MoC (molybdenum monocarbide) [P-6m2], lithium-on-molybdenum substitution (LiMo) by PBEsol on r2SCAN geometries (remark: not checked against measurements) => defect formation energy of dissolved Li, chemical potentials fixed by bulk Li and bulk Mo 3.95 eV
monoclinic zirconium(IV) oxide [P21/c], chlorine-lanthanum pair (ClO–LaZr), charge -1, spin 1/2, on the O site with 3 Zr at a mean 2.09 Å, about C1 symmetry, nucleus: O with 4 Zr at 2.13 to 2.23 Å, 2.13 Å from the atom with the most spin by r2SCAN on HSE06 geometries => eQV_zz/h at the ¹⁷O nucleus -1.06 MHz, site spin magnetisation (Voronoi-cell integration) 0.038 electrons
amorphous InGaZnO_x (In/Ga/Zn molar ratio 2/3/1), In atom (bonded to 5 O; to 6 O without the defect; 2.62 Å from the defect) at an O vacancy (charge 0; the missing O was bonded to 1 In and 2 Ga; nearest metals Ga at 1.7 Å, Ga at 1.8 Å, In at 2.6 Å, In at 3.2 Å and Zn at 3.5 Å) by LAK on r2SCAN geometries (remark: such values missed their lab check, which had only other elements; a learned potential made the glass) => C_Q (e²qQ/h) of ¹¹⁵In 337 MHz
hexagonal lanthanum sesquioxide [P-3m1], carbon-on-oxygen substitution (CO), spin state with total moment 1 μB for defect charge -1 and 0 μB for defect charge -2 by DD-r2SCAN (remark: such values missed their lab check) => Franck–Condon relaxation energy in charge state -1 after a vertical transition from charge state -2 0.74 eV, Huang–Rhys factor S for relaxation in charge state -1 from the geometry of charge state -2 20, effective vibrational quantum ħΩ at charge -1 along the generalized coordinate Q between charge states -1 and -2 28 meV, Franck–Condon relaxation energy in charge state -2 after a vertical transition from charge state -1 0.74 eV, Huang–Rhys factor S for relaxation in charge state -2 from the geometry of charge state -1 20, effective vibrational quantum ħΩ at charge -2 along the generalized coordinate Q between charge states -1 and -2 28 meV
surface reaction CH3OH* → CH2OH* + H* on the (211) face of rhodium at an initial methylcyclopentadienyl (MeCp) coverage of 1.7 nm⁻², 1.78 nm² surface supercell by RPBE//rev-vdW-DF2 (remark: not checked against measurements; the layer has a lower arrangement that the search missed) => ΔEr (each adsorbed species calculated separately) -0.11 eV
hydrolytic cleavage of the silicon–oxygen bond of the SiO2 model compound SiF3-OSiH3 by H3O⁺ in aqueous acid, extra explicit waters: 2, etchant: 1 M, mechanism: associative by ωB97M-V/C-PCM//B3LYP-D4 (remark: this method missed its lab check; the change with temperature is unreliable; probably too high, as the hydronium must stay beside the bond) => lg(k/s⁻¹) per bond from Eyring theory at 80 °C and c(etchant) = 1 mol/L -2.0, lg(k/s⁻¹) per bond from Eyring theory at 160 °C and c(etchant) = 1 mol/L -0.9
clean (100) surface of TiN, Cl atom (bonded to Hf, and to Ti of the surface; one of 2 alike) of intact adsorbed HfCp2Cl2, coverage = 0.86/nm2 by RPBE ΔSCF on r2SCAN+rVV10 geometries (remark: not checked against measurements) => core-level Cl 2p3/2 binding-energy shift (relative to Cl bonded to Hf in gaseous HfCp2Cl2, after adding the adsorbate-free surface's work function) -2.05 eV
substitutional N on an O site with added H near the amorphous Al2O3/amorphous In3GaZn2O8 interface, distance from interface 1 into the amorphous In3GaZn2O8: 6.9 Å by hybrid DFT (HSE06) (remark: one site in one model; a metastable level; the glass itself may hold the carrier; includes a wider rearrangement of the stack; this method missed its lab check) => (+4/+3) charge transition level above the a-In3GaZn2O8 VBM 1.72 eV